{"formula": "rutile SnO2", "sg": "#136", "case": "uniaxial strain ε = -1.5% along [001]", "xc": "rigid-ion Morse (force field)", "strain energy [meV/atom]": 3.019, "applied uniaxial stress (σ > 0 for tension) [GPa]": -5.423}
{"formula": "NbHfO4", "sg": "#115", "case": "uniaxial strain ε = -1.5% along [100]", "xc": "MACE-MPA-0 (machine-learned potential)", "volume per atom [A^3/atom]": 11.0}
{"formula": "Al2AsSb", "sg": "#160", "case": "(0001) in-plane biaxial strain of -0.75%", "xc": "PW91", "calculated direct gap Eg,dir [eV]": 0.404}
{"formula": "IrVSi2", "sg": "#26", "case": "(001) in-plane biaxial strain of -1%", "xc": "PBEsol", "calculated electronic band gap [eV]": 0.00}
{"formula": "Ga2Al3BN6", "sg": "P3m1", "xc": "PBE", "a [Å]": 3.080, "unit-cell parameter c [Å]": 15.01, "calculated density [g/cm3]": 4.244, "⟨dNN⟩ [Å]": 1.833}
{"formula": "4H-SiC", "sg": "P63mc", "case": "+2.4% uniaxial strain along [1-100], other dimensions held", "experiment": "unstrained SiC (4H, P63mc): band gap = 3.23 eV (indirect)", "xc": "GW (G0W0@PBE)", "calculated electronic band gap [eV]": 2.94}
{"formula": "BeCa3F8", "sg": "#65", "xc": "PBE", "calculated density [g/cm3]": 3.023, "⟨dNN⟩ [Å]": 2.065, "a [Å]": 6.872, "b-axis length [Å]": 10.62, "unit-cell parameter c [Å]": 4.234, "average nearest-neighbor distance at the 8-coordinate Be site [Å]": 2.150}
{"formula": "TiBr2", "case": "two-dimensional (2D) nanosheet", "xc": "r2SCAN", "electron affinity χ [eV]": 4.25}
{"formula": "Zr11MgSi8", "sg": "#83", "xc": "PBE", "ΔHf [eV/atom]": -0.85}
{"formula": "Zn3MgSe4", "sg": "#8", "xc": "PBE", "volume per atom [A^3/atom]": 24.5}
{"formula": "Ga2Al2GeO8", "sg": "C2/m", "case": "+0.5% uniaxial strain along [010]", "xc": "PBEsol", "distance from Ge to its farthest first-shell neighbor [Å]": 1.949, "average transverse strain [%]": -0.147}
{"formula": "Zr7C3N4", "sg": "#12", "case": "(001) in-plane biaxial strain of +0.8%", "xc": "PBE", "a [Å]": 14.45, "b-axis length [Å]": 3.313, "unit-cell parameter c [Å]": 8.021, "calculated density [g/cm3]": 6.830, "⟨dNN⟩ [Å]": 2.315, "min. N–1NN distance [Å]": 2.311}